DFT results

According to r2SCAN, at 300 K with vibrations, AsRaRb in F-43m, #216 has a volume at 300 K with vibrations by r2SCAN of 44.97 Å³ per atom.
At the r2SCAN, at 300 K with vibrations level, ThScAu2InSn in P-4m2 shows a volume at 300 K with vibrations by r2SCAN of 25.34 Å³ per atom.
According to r2SCAN, at 300 K with vibrations, Cu4O5Pd in P42/m, #84 has a volume at 300 K with vibrations by r2SCAN of 11.19 Å³ per atom.
According to r2SCAN+rVV10, at 300 K with vibrations, Hg5Pd3Te in P-4m2, #115 has a volume at 300 K with vibrations by r2SCAN of 22.40 Å³ per atom.
At the r2SCAN, at 300 K with vibrations level, HfN4O4Sc7 in P4/mmm, #123 shows a volume at 300 K with vibrations by r2SCAN of 11.29 Å³ per atom.
According to r2SCAN, at 300 K with vibrations, B6CoScV in Pmma, #51 has a volume at 300 K with vibrations by r2SCAN of 8.37 Å³ per atom.